Computed values

Task: estimate the HSE06 ΔSCF on r2SCAN+rVV10 geometries result for a C atom (in C9H17N2Zr; bonded to 3 H and N; one of 3 alike) of the adsorbed product of the step O-H* + ZrCp(NMe2)3 → O-Zr(C5H5)(NMe2)2* + HNMe2 on hydroxylated monoclinic HfO2(001), with 7.6 bridging OH per nm² (coverage 0.95 per nm²) (remark: not checked against measurements; the product may have lower forms).
Answer: C 1s BE shift vs. C bonded to 3 H and N in ZrCp(NMe2)3(g) -0.54 eV

Task: estimate the HSE06 ΔSCF on r2SCAN+rVV10 geometries result for a C atom (in C4H11HfO2; bonded to 3 H and C; one of 2 alike) of the adsorbed product of the step O-Hf(OEt)3* → O-HfH(OEt)2* + MeCH=O (earlier: Hf(OEt)4 monomer binds at O-H and loses OEt as EtOH) on α-cristobalite SiO$_{2}$(101) slab with single (Q3) silanols at a coverage of 4.9 nm⁻² (0.61 nm⁻² coverage) (remark: not checked against measurements; the product may have lower forms).
Answer: core-level C 1s binding-energy shift (relative to C bonded to 3 H and C in gaseous Hf(OEt)4) -0.08 eV

Q: What does r2SCAN ΔSCF on r2SCAN+rVV10 geometries give for a C atom (in C5H13InNO; bonded to 3 H and N; one of 2 alike) of the adsorbed product of the step O-InMe(dmp)* + H2O → O-In(OH)(dmp)* + CH4 (earlier: InMe2(dmp) binds at O-H and loses Me as CH4; dmp = 3-dimethylaminopropyl) on ZnO(0001) (wurtzite, hydroxylated, 5.6 bridging OH/nm²) (0.92 nm⁻² coverage) (remark: not checked against measurements; the slab has an unscreened polarization field; the product may have lower forms)?
A: The core-level C 1s binding-energy shift (relative to C bonded to 3 H and N in gaseous InMe2(dmp)) is -2.35 eV, the initial-state part of the C 1s shift (relative to C bonded to 3 H and N in gaseous InMe2(dmp)) is -1.25 eV and the final-state (screening) part of the C 1s shift (relative to C bonded to 3 H and N in gaseous InMe2(dmp)) is -1.10 eV.

Task: estimate the HSE06 ΔSCF on r2SCAN+rVV10 geometries result for a C atom (in C4H12NSi; bonded to 2 H, N and C; one of 2 alike) of the adsorbed product of the step O-H* + SiH2(NEt2)2 → O-SiH2(NEt2)* + HNEt2 on OH/H-terminated Ge(100)-(2×1) (one of each per dimer, all OH on the same side of the dimer row) (0.78 nm⁻² coverage) (remark: not checked against measurements; the product may have lower forms).
Answer: C 1s core-level shift (CLS) vs. gas-phase BDEAS C bonded to 2 H, N and C -0.66 eV

Task: estimate the r2SCAN ΔSCF on r2SCAN+rVV10 geometries result for a C atom (in C16H41N4Ta; bonded to N and 3 C) of reacted Ta(NtBu)(NEt2)3 (turned into C16H41N4Ta (with H2 from the slab, on O)) on a-Al$_{2}$O$_{3}$ functionalized with OH at 7.2 groups/nm² (0.45 nm⁻² coverage) (remark: not checked against measurements; one small patch, and a learned potential made the glass; the surface is metastable, as it has a lower form; other products may be lower).
Answer: core-level C 1s binding-energy shift (relative to C bonded to N and 3 C in gaseous Ta(NtBu)(NEt2)3) -0.04 eV, initial-state part of the C 1s shift (relative to C bonded to N and 3 C in gaseous Ta(NtBu)(NEt2)3) 0.48 eV and final-state (screening) part of the C 1s shift (relative to C bonded to N and 3 C in gaseous Ta(NtBu)(NEt2)3) -0.52 eV

Q: What does RPBE ΔSCF on r2SCAN+rVV10 geometries give for a C atom (bonded to H and 2 C, and to Ni of the surface; one of 2 alike) of adsorbed MgCp2 (with a ligand detached from its metal) on NiSi(010) (clean surface, Pnma indexing, b = shortest axis) (0.89 nm⁻² coverage) (remark: not checked against measurements; the thin slab distorts; the surface is metastable, as it has a lower form; partly dissociated, with a bond stretched by over 18%; at best metastable, as a reacted form is lower)?
A: The core-level C 1s binding-energy shift (relative to C bonded to H, 2 C and Mg in gaseous MgCp2, after adding the adsorbate-free surface's work function) is -1.15 eV.

Task: estimate the PBEsol ΔSCF on r2SCAN+rVV10 geometries result for a C atom (bonded to 3 H and C) of intact adsorbed EtI on adsorbate-free W(110) (0.88 nm⁻² coverage) (remark: not checked against measurements; at best metastable, as a reacted form is lower).
Answer: core-level C 1s binding-energy shift (relative to C bonded to 3 H and C in gaseous EtI, after adding the adsorbate-free surface's work function) -1.33 eV

Task: estimate the HSE06 ΔSCF on r2SCAN+rVV10 geometries result for a C atom (in C6H18N3Si; bonded to 2 H and N, and to Si of the surface) of reacted SiH(NMe2)3 (split into C6H18N3Si (on N and Si) and H (on N)) on bare β-Si3N4(0001) (coverage 0.67 per nm²) (remark: not checked against measurements; the surface is metastable, as it has a lower form; other products may be lower).
Answer: C 1s BE shift relative to C coordinated to 3 H and one N in tris(dimethylamino)silane (TDMAS) vapor -0.80 eV

Task: estimate the PBEsol ΔSCF on HSE06 geometries result for a C atom (bonded to 1 C at 1.52 Å and 3 Si at 1.96 to 2.01 Å; 1.6 Å from the defect's centre; 1.3 Å into the 4H-SiC from the interface at the Si face (0001) of 4H-SiC) at a regular C-C bond with added F (charge +1; 0.2 Å into the 4H-SiC from the interface at the Si face (0001) of 4H-SiC) in a stack of SiO$_{2}$/4H-SiC stack with (0001) and (000-1) interfaces (model 4) (remark: atoms' shifts narrowly missed their lab check; one small model of the interface; the passivant doesn't stay bonded at the defect; a bond of the stack has broken; the named bond stays whole, and another breaks).
Answer: C 1s XPS chemical shift from the mean binding energy in the defect-free 4H-SiC interior 1.56 eV, initial-state part of ΔE$_{B}$(C 1s) w.r.t. the mean E$_{B}$ of interior sites in 4H-SiC with the defect absent 1.60 eV and final-state (FS) part of the carbon 1s photoemission line shift from the interior average of the 4H-SiC in the absence of the defect -0.04 eV

Q: What does PBEsol ΔSCF on r2SCAN+rVV10 geometries give for a C atom (bonded to H, 2 C and Zr; one of 5 alike) of intact adsorbed ZrCp(NMe2)3 on bare C54-TiSi2(001) (coverage 0.64 per nm²) (remark: not checked against measurements; the thin slab distorts; the surface is metastable, as it has a lower form; at best metastable, as a reacted form is lower; a charge-transfer final state, so the main line may lie higher)?
A: The core-level C 1s binding-energy shift (relative to C bonded to H, 2 C and Zr in gaseous ZrCp(NMe2)3, after adding the adsorbate-free surface's work function) is -0.78 eV.

Q: What does PBEsol ΔSCF on r2SCAN geometries give for Rh on C's site in C in Fd-3m (charge -1, atom: C with 3 C at 1.43 to 1.51 Å and 1 Rh at 1.83 Å, 1.8 Å from the defect) (remark: such values missed their lab check; the ground state's spin is unsure; one k-point can split like atoms by about 0.3 eV)?
A: The C 1s BE shift vs. pristine crystal is -3.30 eV.

Task: estimate the HSE06 ΔSCF on r2SCAN+rVV10 geometries result for a C atom (in a molecule with no bond to the surface; bonded to N and 2 C; C-N 1.36 Å, C-C 1.39 to 1.41 Å) of intact adsorbed benzotriazole on OH/H-terminated Si(100)-(2×1) (one of each per dimer, all OH on the same side of the dimer row) (0.85 nm⁻² coverage) (remark: not checked against measurements; the surface is metastable, as it has a lower form).
Answer: core-level C 1s binding-energy shift (relative to C bonded to N and 2 C in gaseous benzotriazole, 1.36, 1.39 and 1.41 Å from its heavy neighbours) -0.55 eV

Q: What does PBEsol ΔSCF on r2SCAN+rVV10 geometries give for a C atom (bonded to 3 H and N; one of 2 alike) of intact adsorbed AlH3(NEtMe2) on adsorbate-free Cu(111) (1.14 nm⁻² coverage) (remark: not checked against measurements; at best metastable, as a reacted form is lower; the hole is probably overscreened in this small cell; a charge-transfer final state, so the main line may lie higher)?
A: The core-level C 1s binding-energy shift (relative to C bonded to 3 H and N in gaseous AlH3(NEtMe2), after adding the adsorbate-free surface's work function) is -0.07 eV.

Task: estimate the RPBE ΔSCF on r2SCAN+rVV10 geometries result for a C atom (bonded to H and 2 C, and to Ti of the surface) of intact adsorbed MgCp2 on bare (100) face of TiN (0.86 nm⁻² coverage) (remark: not checked against measurements; partly dissociated, with a bond stretched by over 18%).
Answer: core-level C 1s binding-energy shift (relative to C bonded to H, 2 C and Mg in gaseous MgCp2, after adding the adsorbate-free surface's work function) -2.51 eV

Q: What does r2SCAN ΔSCF on r2SCAN+rVV10 geometries give for a C atom (in C5H7O2; bonded to H and 2 C) of reacted acetylacetone (enol) (split into C5H7O2 (on Y) and H (on O)) on fluorinated (111) surface of cubic bixbyite Y$_{2}$O$_{3}$ with 3.1 bridging F atoms per nm² (0.52 nm⁻² coverage) (remark: not checked against measurements; other products may be lower)?
A: The C 1s core-level shift (CLS) referenced to the C with H and 2 C as bonded neighbors in an isolated Hacac molecule is -1.03 eV, the initial-state part of the C 1s shift (relative to C bonded to H and 2 C in gaseous Hacac) is 0.10 eV and the final-state (screening) part of the C 1s shift (relative to C bonded to H and 2 C in gaseous Hacac) is -1.13 eV.

Q: What does r2SCAN ΔSCF on r2SCAN+rVV10 geometries give for a C atom (bonded to 2 H and 2 C; one of 2 alike) of intact adsorbed BuOH on Ru(0001)-p(2×2)-O (θ = 1/4, hcp sites) (0.99 nm⁻² coverage) (remark: not checked against measurements; the hole is probably overscreened in this small cell)?
A: The core-level C 1s binding-energy shift (relative to C bonded to 2 H and 2 C in gaseous BuOH, a mean over 2 such atoms, after adding the adsorbate-free surface's work function) is -0.62 eV and the final-state (screening) part of the C 1s shift (relative to C bonded to 2 H and 2 C in gaseous BuOH, a mean over 2 such atoms, after adding the adsorbate-free surface's work function) is -1.49 eV.

Q: What does HSE06 ΔSCF on r2SCAN+rVV10 geometries give for a C atom (in C4H12NSi; bonded to 3 H and N; 2.3 Å above the adsorbate-free surface's top heavy atom) of reacted SiMe2(NMe2)2 (split into C4H12NSi (on Ga and O) and C2H6N (on Ga)) on bare β-Ga2O3(010) (coverage 0.73 per nm²) (remark: not checked against measurements; the surface is metastable, as it has a lower form; other products may be lower)?
A: The C 1s CLS (ref.: C bonded to 3 H and 1 N in BDMADMS gas) is 0.31 eV.

Q: What does r2SCAN ΔSCF on r2SCAN+rVV10 geometries give for a C atom (in C8H13Pt; bonded to 3 C) of reacted Pt(MeCp)Me3 (split into C8H13Pt (on Ta) and CH3 (on Ta)) on bare Ta(110) (coverage 0.81 per nm²) (remark: not checked against measurements; other products may be lower)?
A: The core-level C 1s binding-energy shift (relative to C bonded to 3 C and Pt in gaseous Pt(MeCp)Me3, after adding the adsorbate-free surface's work function) is -1.50 eV, the initial-state part of the C 1s shift (relative to C bonded to 3 C and Pt in gaseous Pt(MeCp)Me3, after adding the adsorbate-free surface's work function) is 0.84 eV and the final-state (screening) part of the C 1s shift (relative to C bonded to 3 C and Pt in gaseous Pt(MeCp)Me3, after adding the adsorbate-free surface's work function) is -2.34 eV.

Q: What does r2SCAN ΔSCF on r2SCAN+rVV10 geometries give for a C atom (in CH3; bonded to 3 H, and to Pt of the surface; one of 2 alike) of reacted AlMe3 (split into CH3Al (on Pt) and 2 × CH3 (on Pt)) on bare Pt(111) (coverage 0.94 per nm²) (remark: not checked against measurements; other products may be lower)?
A: The ΔBE(C 1s) vs. C bonded to 3 H and Al in AlMe3(g) (adsorbate-free surface work function added) is -0.71 eV, the initial-state part of the C 1s shift (relative to C bonded to 3 H and Al in gaseous AlMe3, after adding the adsorbate-free surface's work function) is 2.30 eV and the final-state (screening) part of the C 1s shift (relative to C bonded to 3 H and Al in gaseous AlMe3, after adding the adsorbate-free surface's work function) is -3.01 eV.

Task: estimate the RPBE ΔSCF on r2SCAN+rVV10 geometries result for a C atom (bonded to H and 2 C, and to Al of the surface) of intact adsorbed phenol on bare (110) face of RuAl (1.00 nm⁻² coverage) (remark: not checked against measurements).
Answer: core-level C 1s binding-energy shift (relative to C bonded to H and 2 C in gaseous phenol, a mean over 2 such atoms, after adding the adsorbate-free surface's work function) -1.25 eV

Task: estimate the r2SCAN ΔSCF on r2SCAN+rVV10 geometries result for a C atom (bonded to O and Mo; one of 4 alike) of intact adsorbed Mo(CO)6 on bare (111) face of Cu$_{2}$O (0.81 nm⁻² coverage) (remark: not checked against measurements; another termination may be more stable; the surface is metastable, as it has a lower form; partly dissociated, with a bond stretched by over 18%; includes a rearrangement of the slab; a bond of the surface opens; less sure, as electrons probably drifted into a level that the hole pulls down).
Answer: C 1s XPS binding-energy shift w.r.t. C bonded to O and Mo in gas-phase hexacarbonylmolybdenum(0) -1.56 eV and final-state (screening) part of the C 1s shift (relative to C bonded to O and Mo in gaseous hexacarbonylmolybdenum) -1.83 eV

Task: estimate the r2SCAN ΔSCF on r2SCAN+rVV10 geometries result for a C atom (bonded to 3 H and C; one of 2 alike) of intact adsorbed acetylacetone (enol) on bare (100) face of MgO (0.71 nm⁻² coverage) (remark: not checked against measurements; at best metastable, as a reacted form is lower).
Answer: C 1s core-level shift relative to C bonded to 3 H and C in gas-phase Hacac, averaged over 2 such atoms -0.58 eV, initial-state part of the C 1s shift (relative to C bonded to 3 H and C in gaseous Hacac, a mean over 2 such atoms) 0.38 eV and final-state (screening) part of the C 1s shift (relative to C bonded to 3 H and C in gaseous Hacac, a mean over 2 such atoms) -0.96 eV

Task: estimate the PBEsol ΔSCF on r2SCAN+rVV10 geometries result for a C atom (bonded to 3 H and N; one of 8 alike) of intact adsorbed Ti(NMe2)4 on surface-hydroxylated m-ZrO$_{2}$(-111) (4.5 OH_br/nm²) (0.75 nm⁻² coverage) (remark: not checked against measurements; a bond of the surface opens).
Answer: C 1s core-level shift vs. C bonded to 3 H and N in gas-phase Ti(NMe2)4, averaged over 8 such atoms -0.84 eV

Q: What does r2SCAN ΔSCF give for F on C's site next to Si on C's site in 4H-SiC in P63mc (4H polytype, charge -1, on the C site with 4 Si at 1.89 Å, atom: C with 4 Si at 1.83 to 1.90 Å, 3.9 Å from the defect) (remark: such values missed their lab check)?
A: The C 1s core-level shift relative to the same site in the perfect crystal is -0.74 eV, the C 1s core-level shift with respect to the site-averaged pristine bulk value is -0.77 eV, the initial-state term of ΔE$_{B}$(C 1s) (defective minus perfect crystal, same site) is -0.67 eV and the screening contribution to the C 1s binding-energy shift with respect to the corresponding site in the pristine crystal is -0.07 eV.

Q: What does RPBE ΔSCF on r2SCAN+rVV10 geometries give for a C atom (in CH3; bonded to 3 H, and to 2 Rh of the surface) of the adsorbed product of the step OMe* → O* + CH3* (earlier: OMe is adsorbed alone) on adsorbate-free Rh(111) (1.01 nm⁻² coverage) (remark: not checked against measurements; the product may have lower forms)?
A: The core-level C 1s binding-energy shift (relative to C bonded to 3 H and O in gaseous MeOH, after adding the adsorbate-free surface's work function) is -3.94 eV.

Q: What does HSE06 ΔSCF on r2SCAN+rVV10 geometries give for a C atom (bonded to 2 H, C and Al; one of 2 alike) of intact adsorbed AlEt3 on pristine (101) facet of anatase TiO$_{2}$ (0.86 nm⁻² coverage) (remark: not checked against measurements; at best metastable, as a reacted form is lower)?
A: The XPS chemical shift of C 1s with respect to C bound to 2 H, C and Al in gaseous triethylaluminium is -1.23 eV.

Task: estimate the PBEsol ΔSCF on r2SCAN+rVV10 geometries result for a C atom (in C2H5; bonded to 3 H and C, and to Al of the surface) of reacted ZnEt2 (split into C2H5Zn (on F) and C2H5 (on Al)) on AlN(0001) slab with three F adatoms per four first-layer Al atoms (1.00 nm⁻² coverage) (remark: not checked against measurements; the slab has an unscreened polarization field; other products may be lower).
Answer: core-level C 1s binding-energy shift relative to C bonded to 3 H and C in gaseous ZnEt2 0.44 eV

Task: estimate the r2SCAN ΔSCF on r2SCAN+rVV10 geometries result for a C atom (in C8H19N2Ta; bonded to 2 H, N and C; one of 2 alike) of the adsorbed product of the step O-H* + O-Ta(NtBu)(NEt2)2* → (O)2Ta(NtBu)(NEt2)* + HNEt2 (earlier: Ta(NtBu)(NEt2)3 binds at O-H and loses NEt2 as HNEt2) on a-InGaZnO$_{4}$ functionalized with OH at 6.9 groups/nm² (0.86 nm⁻² coverage) (remark: not checked against measurements; one small patch, and a learned potential made the glass; the surface is metastable, as it has a lower form; the product may have lower forms).
Answer: core-level C 1s binding-energy shift (relative to C bonded to 2 H, N and C in gaseous Ta(NtBu)(NEt2)3, a mean over 6 such atoms) -0.98 eV, initial-state part of the C 1s shift (relative to C bonded to 2 H, N and C in gaseous Ta(NtBu)(NEt2)3, a mean over 6 such atoms) -0.36 eV and final-state (screening) part of the C 1s shift (relative to C bonded to 2 H, N and C in gaseous Ta(NtBu)(NEt2)3, a mean over 6 such atoms) -0.62 eV

Q: What does PBEsol ΔSCF on r2SCAN+rVV10 geometries give for a C atom (in CHO2; bonded to H and 2 O) of reacted HCOOH (split into CHO2 (on La) and H (on O)) on bare (0001)-oriented slab of hexagonal La$_{2}$O$_{3}$ (0.83 nm⁻² coverage) (remark: not checked against measurements; other products may be lower; a little less sure, as it converged slowly)?
A: The C 1s BE relative to that of C coordinated to H and 2 O in HCOOH vapor is -2.66 eV.

Q: What does HSE06 ΔSCF on r2SCAN+rVV10 geometries give for a C atom (bonded to O and Co, and to N of the surface) of intact adsorbed CoCp(CO)2 on bare (10-10) face of GaN (1.01 nm⁻² coverage) (remark: not checked against measurements; less sure, as electrons probably drifted into a level that the hole pulls down)?
A: The core-level C 1s binding-energy shift (relative to C bonded to O and Co in gaseous CoCp(CO)2) is -1.08 eV.

Task: estimate the RPBE ΔSCF on r2SCAN+rVV10 geometries result for a C atom (bonded to 3 F, and to O of the surface) of intact adsorbed CF3 on Ir(111)-(2×2) with 0.25 ML of O in fcc sites (0.98 nm⁻² coverage) (remark: not checked against measurements; a bond of the surface opens).
Answer: XPS chemical shift of C 1s vs. C bonded to 4 H in CH$_{4}$(g) (adsorbate-free surface work function added) 5.71 eV

Q: What does RPBE ΔSCF on r2SCAN+rVV10 geometries give for a C atom (in C2H5; bonded to 3 H and C) of the adsorbed product of the step ZnEt* → Zn* + Et* (earlier: ZnEt2 dissociates at its bond to Et) on adsorbate-free Co(0001) (1.19 nm⁻² coverage) (remark: not checked against measurements; the product may have lower forms)?
A: The ΔBE (C 1s, adsorbate-free surface WF added) vs. C bonded to 3 H and C in DEZn gas is -0.91 eV.